First-principles data

With r²SCAN+rVV10//rev-vdW-DF2, we obtain for the reaction Al(N(CH3)2)(EtCp)* → Al(EtCp)* + N(CH3)2* on Al-terminated Ni2Al3(10-11) (remark: this method puts whole depositions too far uphill) an energy of reaction with all species adsorbed separately of 0.00 eV.

With DFT (r2SCAN), we obtain for Be on Si's site at the perfect screw dislocation in Si (Fd-3m) (Burgers vector 1/2⟨110⟩, line along ⟨110⟩, core structure: glide set, reconstructed with a double period, one defect per 15.4 Å of line) (remark: this method missed its lab check) a defect–dislocation binding energy at midgap E$_F$, q = -1 at the core and q = -2 in the bulk, positive for attraction of 0.47 eV, a defect–dislocation interaction energy at defect charge q = 0, with attraction counted as positive of 0.76 eV, a defect–dislocation interaction energy at defect charge q = -1, with attraction counted as positive of 0.57 eV and a defect–dislocation interaction energy at defect charge q = -2, with attraction counted as positive of 0.31 eV.

Calculations on an added Y atom (bonded to 5 O at 2.12 to 2.39 Å and 1 Mo at 3.46 Å; 2.4 Å into the amorphous Al2O3 from the electrode's outer plane) at Y on Al's site (2.4 Å into the amorphous Al2O3 from the electrode's outer plane) in a stack of amorphous Al$_2$O$_3$ sandwiched between Mo(110) electrodes with 6.2 additional O atoms/nm² with DFT (r2SCAN) (remark: one small model of the interface; the stack has a lower, rebuilt form) yield a ground-state QTAIM charge of Y of 2.13 e and a number of screening electrons drawn onto the core-hole atom in states within roughly 1 eV of the Fermi energy of 0.32.

Calculations on the reaction of SiF$_3$OH with H$_2$O to form SiF$_2$(OH)$_2$ and HF in the gas phase with transition-state theory with Eckart tunneling on ωB97M-V//ωB97X-D3(BJ) (remark: this method missed its lab check on rates) yield a log10 of the ratio of reaction rate to collision rate at 100 °C in the high-pressure limit of -17.7, a log10 of the ratio of reaction rate to collision rate at 200 °C in the high-pressure limit of -15.1, a log10 of the ratio of reaction rate to collision rate at 300 °C in the high-pressure limit of -13.3 and a log10 of the ratio of reaction rate to collision rate at 400 °C in the high-pressure limit of -12.0.

With r²SCAN+rVV10, we obtain for Si-Ti co-doped m-ZrO$_2$ (P21/c), 3.12 cat% Si and 3.12 cat% Ti (stress-free, one quasi-random Zr30SiTiO64 cell) (remark: not checked against measurements) a one third of the trace of the optical dielectric tensor of 4.86.

Calculations on the reaction of adsorbed HCOOH with adsorbed O to give adsorbed HCOO and adsorbed OH on Ru(10-15) pre-covered with 8.9 O atoms per nm² (1.35 nm² cell) with RPBE//rev-vdW-DF2 (remark: the layer rearranges into a higher form than its reference, and a lower one may exist; the search may have missed a lower arrangement of the layer) yield a reverse reaction barrier with respect to separately adsorbed products of 0.79 eV and a transition-state destabilization relative to the clean surface, both energies referenced to the gas (positive = less stable) of 1.35 eV.

Calculations on an N atom (bonded to 3 Si at 1.71 to 2.06 Å; 3.2 Å from the defect's centre; 3.2 Å into the amorphous Si3N4 from the interface) at an O vacancy (charge -1; spin moment 1 μB; 0.3 Å into the amorphous Si3N4 from the interface) in a stack of SiO$_2$ with an underlying Si$_3$N$_4$ layer with hybrid DFT (HSE06) (remark: one small model of the interface; the carrier is trapped on other atoms nearby) yield an IAO partial charge on N in the ground state of -1.10 e.

With r²SCAN+rVV10, we obtain for SiH2(NHtBu)2 adsorbed on bare bixbyite Y2O3(111) (coverage 0.52 per nm², intact) a surface distortion energy of 0.85 eV, a deformation energy of the adsorbate of 4.17 eV, an interaction energy of the deformed adsorbate and surface of -7.33 eV and a non-local dispersion part of the adsorption energy of -0.75 eV.

With harmonic transition-state theory on RPBE//rev-vdW-DF2, we obtain for the reaction (CH3)3CNH2* → (CH3)3CNH* + H* on Mo(110) precovered with 10.7 F per nm² (1.12 nm² cell) (remark: the layer rearranges into a higher form than its reference, and a lower one may exist; the layer has a lower arrangement that the search missed; may be too fast, as any rise to the separated fragments isn't counted) a log10 of the forward rate coefficient in s⁻¹ at 200 °C of -0.3, a log10 of the forward rate coefficient in s⁻¹ at 300 °C of 2.0 and a log10 of the forward rate coefficient in s⁻¹ at 400 °C of 3.6.

Calculations on BCl$_3$ adsorbed on fluorinated MgO(111) with 13.1 bridging F per nm² (coverage 1.09 per nm², intact) with ωB97M-V//r²SCAN+rVV10 (remark: not checked against measurements) yield an E$_{ads}$ (negative for stable adsorption) of -0.33 eV.

Calculations on a C atom (in C9H23HfN3; bonded to 3 H and N; one of 3 alike) of the adsorbed product of the step O-Hf(NEtMe)3* + O → O-Hf(NEtMe)2(NMeCHMe)* + OH (earlier: Hf(NEtMe)4 binds at O-H and loses NEtMe as HNEtMe) on hydroxylated monoclinic HfO2(-111), with 2.3 terminal OH and 2.3 bridging OH per nm² (coverage 0.76 per nm²) with PBEsol ΔSCF on r²SCAN+rVV10 geometries (remark: not checked against measurements; the product may have lower forms) yield a C 1s binding-energy shift relative to gas-phase Hf(NEtMe)4 (C bonded to 3 H and N), averaged over 4 atoms of this kind of -0.60 eV.

With ωB97M(2) with measured sublimation enthalpies and rev-vdW-DF2's formation energy of the solid, we obtain for the reaction 3/2 [Al(N(CH3)2)3]2(g) + Ni(CH2CHCH2)Cp(g) → NiAl(s) + Al(N(CH3)2)2Cp(g) + Al(CH2CHCH2)(N(CH3)2)2(g) + 5 CH3NCH2(g) + 5/2 H2(g) (remark: the same calculation in ωB97M-V missed its lab check) a 298 K reaction enthalpy of 9.54 eV.

Calculations on one H atom on free-standing graphene with a six-atom hole (one ring) whose 6 rim atoms each carry one H (at the transition state for passing through) with r²SCAN+rVV10 (remark: changing places with one of the sheet's atoms may be far easier; changing places with one of the sheet's atoms is probably far easier) yield a highest harmonic normal-mode frequency of the guest with all host atoms fixed of 518 cm⁻¹, a frozen-sheet ν̃_harm of the 2nd highest guest mode of 515 cm⁻¹ and a harmonic wavenumber of the guest with the sheet held still, 3rd highest mode, negative if imaginary of -304 cm⁻¹.

Calculations on an In atom (neighbours O at 2.05, 2.16, 2.16, 2.19 and 2.25 Å; nearest metal In at 3.02 Å; 2.42 Å from the defect) at an O vacancy (charge +2; the missing O was bonded to 2 In and 2 Zn; nearest metals Zn at 2.0 Å, In at 2.2 Å, Zn at 2.3 Å, In at 2.4 Å and In at 3.6 Å) in amorphous indium zinc oxide with an atomic In:Zn ratio of 2:1 with LAK on r²SCAN geometries (remark: such values missed their lab check, which had only other elements; a learned potential made the glass; includes a lasting rearrangement of the glass; the sign means little, as η is near 1) yield an indium-115 quadrupolar coupling C_Q of -285 MHz and an EFG tensor asymmetry of 0.95.

With harmonic transition-state theory on RPBE//rev-vdW-DF2, we obtain for cleavage of Al(CH$_3$)Cl$_2$* into Al(CH$_3$)Cl* + Cl* on a D0₂₃ ZrAl$_3$(110) slab terminated by Al a log10 of the forward rate coefficient in s⁻¹ at 200 °C of 11.6, a log10 of the forward rate coefficient in s⁻¹ at 300 °C of 11.8, a log10 of the forward rate coefficient in s⁻¹ at 400 °C of 12.0, a log10 of the reverse rate constant in s⁻¹ at 300 °C, per site at unit coverages of 10.9 and a base-10 logarithm of the reactive sticking coefficient at 300 °C of 0.0.

With ωB97M-V//ωB97X-D3(BJ), we obtain for loss of neutral Co(OAc)$_2$ from Co(OAc)$_3$⁺ in the gas phase, leaving rearranged OAc⁺ (remark: not checked against measurements; far from the other functionals) an energy change on dissociation at 0 K of 0.51 eV.